Computed values

Within PBEsol ΔSCF on HSE06 geometries, an O atom (bonded to 1 H at 1.02 Å, 1 Ga at 1.84 Å and 1 Hf at 2.15 Å; bonded to the added H; at the interface) at an O vacancy with added 2 H (charge +4; 1.8 Å into the amorphous HfO2 from the interface) in a stack of amorphous InGaZn4O7 with an amorphous HfO2 overlayer (remark: atoms' shifts narrowly missed their lab check; one small model of the interface; includes a wider rearrangement of the stack; the passivant doesn't stay bonded at the defect) is found to have an O 1s BE shift vs. the same atom without the defect of 1.71 eV, an initial-state O 1s binding energy shift relative to the same atom in the defect-free structure of 1.13 eV and a final-state contribution to the O 1s core-level shift relative to the same atom without the defect of 0.58 eV.